Simulation summary

formula  space group  functional  result
Sc12Ni5Ga  Immm  r2SCAN  ε2^inter(3 eV) 12; ε2^inter(5 eV) 6.7
Ag2 La3 Pd4  C2/m  r2SCAN  ε2^inter(0.5 eV) 75; ε2^inter(0.75 eV) 53; ε2^inter(1 eV) 32; ε2^inter(1.25 eV) 21; ε2^inter(1.5 eV) 17; ε2^inter(2 eV) 13
Au1 Hf1 Ir1 Zn1  I-4m2  r2SCAN  ε2^inter(3 eV) 15; ε2^inter(5 eV) 11
Cu2 Zn1 Zr1  F-43m  r2SCAN  ε2^inter(0.5 eV) 30; ε2^inter(0.75 eV) 36; ε2^inter(1 eV) 31; ε2^inter(1.25 eV) 25; ε2^inter(1.5 eV) 20; ε2^inter(2 eV) 13